We ran LAK on r2SCAN geometries on an O atom (bonded to 2 Ga and 1 Zn; 2.85 Å from the defect) at an O vacancy (charge +2; the missing O was bonded to 1 In, 2 Ga and 1 Zn; nearest metals In at 2.0 Å, Ga at 2.0 Å, Zn at 2.2 Å, Ga at 2.4 Å and Ga at 3.4 Å) in a-InGaZnO (In:Ga:Zn = 2:3:1) (remark: such values missed their lab check; a learned potential made the glass; includes a lasting rearrangement of the glass) and found that its quadrupole coupling C_Q of ¹⁷O is 4.39 MHz.
When an O atom (bonded to 3 Ga; 2.83 Å from the defect) at an O vacancy holding one H (charge +1; as H on metal; the missing O was bonded to 3 Ga; nearest metals Ga at 1.9 Å, Ga at 1.9 Å, Ga at 2.2 Å, Ga at 3.2 Å and Ga at 3.4 Å) in Ga2O3 (amorphous) is calculated with r2SCAN meta-GGA (remark: such values missed their lab check; a learned potential made the glass), the quadrupole coupling C_Q of ¹⁷O is 5.44 MHz and the field-gradient asymmetry η is 0.46.
When an O atom (bonded to 3 In and 1 Ga; to 4 In without the defect; 1.72 Å from the defect) at an O vacancy (charge +2; the missing O was bonded to 2 In and 1 Ga; nearest metals Ga at 1.3 Å, In at 2.4 Å, In at 2.5 Å, Zn at 2.9 Å and In at 3.3 Å) in a-InGaZnO (In:Ga:Zn = 10:1:1) is calculated with HSE06 on r2SCAN geometries (remark: such values missed their lab check; a learned potential made the glass; includes a lasting rearrangement of the glass), the quadrupole coupling C_Q of ¹⁷O is 3.93 MHz.
When an O atom (bonded to 2 In and 2 Zn; 2.86 Å from the defect) at an O vacancy holding one H (charge +1; as H on metal; the missing O was bonded to 1 In and 3 Zn; nearest metals Zn at 1.9 Å, Zn at 1.9 Å, In at 2.4 Å, Zn at 2.8 Å and In at 3.0 Å) in non-crystalline In-Zn oxide of metal composition In:Zn = 1:2 is calculated with r2SCAN meta-GGA (remark: such values missed their lab check; a learned potential made the glass; includes a lasting rearrangement of the glass), the quadrupole coupling C_Q of ¹⁷O is -3.10 MHz and the field-gradient asymmetry η is 0.78.
We ran r2SCAN meta-GGA on an O atom (bonded to 4 Ga; 2.60 Å from the defect) at an O vacancy holding two H (charge 0; as two H on metals; the missing O was bonded to 3 Ga; nearest metals Ga at 1.7 Å, Ga at 1.9 Å, Ga at 2.1 Å, Zn at 2.9 Å and Ga at 3.0 Å) in non-crystalline Ga-Zn oxide of metal composition Ga:Zn = 5:1 (remark: such values missed their lab check; a learned potential made the glass) and found that its quadrupole coupling C_Q of ¹⁷O is 2.75 MHz and its field-gradient asymmetry η is 0.88.
We ran r2SCAN with semicore states on an O atom (bonded to 1 In, 1 Ga and 1 Zn at 1.81 to 2.08 Å) in a-InGaZnO (In:Ga:Zn = 1:4:1) (melt-quench model no. 4, without defects) (remark: such values missed their lab check; a learned potential made the glass) and found that its quadrupole coupling C_Q of ¹⁷O is 5.17 MHz.
We ran HSE06 on r2SCAN geometries on an O atom (bonded to 3 Ga; 1.94 Å from the defect) at an O vacancy with one H 4.1 Å away (charge +1; as H on metal; the missing O was bonded to 3 Ga; the metals nearest to the vacant site are Ga at 2.2 Å, Ga at 2.6 Å, Ga at 2.9 Å, Ga at 3.1 Å and Ga at 3.1 Å) in non-crystalline In-Ga oxide of metal composition In:Ga = 1:5 (remark: such values missed their lab check; a learned potential made the glass) and found that its quadrupole coupling C_Q of ¹⁷O is 5.77 MHz.
When an O atom (bonded to 2 Ga and 1 Zn; 3.10 Å from the defect) at interstitial H (charge +1; as a hydroxyl; nearest metals Ga at 2.5 Å, In at 2.5 Å, Ga at 2.8 Å, Zn at 2.9 Å and In at 2.9 Å) in a-InGaZnO (In:Ga:Zn = 2:1:3) is calculated with HSE06 on r2SCAN geometries (remark: such values missed their lab check; a learned potential made the glass), the quadrupole coupling C_Q of ¹⁷O is 6.08 MHz.
We ran r2SCAN meta-GGA on an O atom (bonded to 1 In and 3 Zn; 3.70 Å from the defect) at interstitial H (charge -1; as a hydroxyl; nearest metals Zn at 2.5 Å, In at 2.6 Å, In at 2.6 Å, In at 2.7 Å and In at 3.1 Å) in non-crystalline In-Zn oxide of metal composition In:Zn = 5:1 (remark: such values missed their lab check; a learned potential made the glass; it may ionize in a larger cell; metals trap two of the electrons, and in HSE06 such forms are almost never as stable as charge +1; includes a lasting rearrangement of the glass) and found that its quadrupole coupling C_Q of ¹⁷O is -1.45 MHz and its field-gradient asymmetry η is 0.55.
We ran LAK on r2SCAN geometries on an O atom (bonded to 4 In at 2.06 to 2.22 Å) in non-crystalline In-Ga oxide of metal composition In:Ga = 2:1 (melt-quench model no. 4, without defects) (remark: such values missed their lab check; a learned potential made the glass) and found that its quadrupole coupling C_Q of ¹⁷O is 2.31 MHz.
When an O atom (bonded to 2 Ga and 1 Zn; 3.54 Å from the defect) at an O vacancy (charge +2; the missing O was bonded to 3 In; nearest metals In at 2.1 Å, In at 2.2 Å, In at 2.4 Å, Ga at 3.2 Å and In at 3.3 Å) in InGaZnO4 (amorphous) is calculated with r2SCAN meta-GGA (remark: such values missed their lab check; a learned potential made the glass), the quadrupole coupling C_Q of ¹⁷O is 5.75 MHz and the field-gradient asymmetry η is 0.21.
We ran LAK on r2SCAN geometries on an O atom (bonded to 4 In at 2.08 to 2.40 Å) in non-crystalline In-Ga oxide of metal composition In:Ga = 3:1 (melt-quench model no. 7, without defects) (remark: such values missed their lab check; a learned potential made the glass) and found that its quadrupole coupling C_Q of ¹⁷O is 2.34 MHz.
We ran HSE06 on r2SCAN geometries on an O atom (bonded to 1 In, 1 Ga and 2 Zn; 3.87 Å from the defect) at interstitial H (charge +1; as a hydroxyl; nearest metals Ga at 2.5 Å, In at 2.6 Å, In at 2.8 Å, In at 3.1 Å and In at 3.3 Å) in a-InGaZnO (In:Ga:Zn = 3:2:1) (remark: such values missed their lab check; a learned potential made the glass) and found that its quadrupole coupling C_Q of ¹⁷O is -2.50 MHz.
We ran HSE06 on r2SCAN geometries on an O atom (bonded to 1 In, 1 Ga and 1 Zn; to 2 In and 1 Ga without the defect; 2.08 Å from the defect) at an O vacancy (charge +2; the missing O was bonded to 2 In, 1 Ga and 1 Zn; nearest metals Zn at 2.2 Å, In at 2.3 Å, In at 2.3 Å, Ga at 2.9 Å and Ga at 3.2 Å) in amorphous In-Ga-Zn oxide (In:Ga:Zn = 1:3:2) (remark: such values missed their lab check; a learned potential made the glass) and found that its quadrupole coupling C_Q of ¹⁷O is 4.95 MHz.
When an O atom (bonded to 1 Ga and 3 Zn at 1.84 to 2.07 Å) in non-crystalline Ga-Zn oxide of metal composition Ga:Zn = 1:5 (melt-quench model no. 4, without defects) is calculated with r2SCAN with semicore states (remark: such values missed their lab check; a learned potential made the glass), the quadrupole coupling C_Q of ¹⁷O is 2.99 MHz.
When an O atom (bonded to 2 In and 2 Zn at 1.98 to 2.18 Å) in non-crystalline In-Zn oxide of metal composition In:Zn = 1:5 (melt-quench model no. 3, without defects) is calculated with r2SCAN with semicore states (remark: such values missed their lab check; a learned potential made the glass), the quadrupole coupling C_Q of ¹⁷O is -1.07 MHz.